DFT results

compound & space group & method & states at the Fermi level [per eV per atom] \\
\hline
tetragonal TbMgSn & I4/mmm & r2SCAN meta-GGA & 0.34 \\
hexagonal Y$_6$NiSb$_2$ & P$\bar{6}$2m & r2SCAN+rVV10 & 0.57 \\
orthorhombic YAlSi & Cmcm & r2SCAN meta-GGA & 0.28 \\
Hf2MoGa5 & I4/mmm & r2SCAN meta-GGA & 0.46 \\
orthorhombic Y$_2$Pt$_8$B & Amm2 & r2SCAN meta-GGA & 0.40 \\
Ti3NiPt2Ga2Al & Amm2 & r2SCAN meta-GGA & 0.23 \\
tetragonal Pr$_2$BiO$_2$ & I4/mmm & r2SCAN meta-GGA & 0.14 \\
rhombohedral Y$_8$As$_3$PSe$_3$ & R$\bar{3}$m & r2SCAN+rVV10 & 0.45 \\
tetragonal Zn$_9$Ga$_2$Al & P4/mmm & r2SCAN meta-GGA & 0.30 \\
SrIn6Ga2 & P4/mmm & r2SCAN meta-GGA & 0.43 \\
Ti6MnP2 & P-62m & r2SCAN meta-GGA & 0.58 \\
tetragonal VRh$_6$Al & P4/mmm & r2SCAN meta-GGA & 0.67 \\
Mg3Ni2Ge & Fd-3m & r2SCAN meta-GGA & 0.49 \\
orthorhombic MgIn$_5$Sn$_2$ & Pbam & r2SCAN meta-GGA & 0.46 \\
Sc2MnSi2 & C2/m & r2SCAN meta-GGA & 0.31 \\
EuGdAgTe3 & P21/m & r2SCAN+rVV10 & 0.15 \\
D024 ZrPt3 & P63/mmc & r2SCAN meta-GGA & 0.11 \\
orthorhombic Au$_3$Zn$_5$ & Cmmm & r2SCAN meta-GGA & 0.23 \\
Rh4PdPt4 & I4/mmm & r2SCAN meta-GGA & 1.33 \\
orthorhombic Ca$_2$LaNi & Cmcm & r2SCAN meta-GGA & 0.98 \\
monoclinic Sr$_2$CaYS$_4$ & P2/m & r2SCAN meta-GGA & 0.23 \\
orthorhombic Mg$_6$Rh & Cmcm & r2SCAN meta-GGA & 0.43 \\
tetragonal LaNbGa & P4/nmm & r2SCAN meta-GGA & 0.56 \\
cubic Ta$_6$PtGa & Pm$\bar{3}$ & r2SCAN meta-GGA & 1.20 \\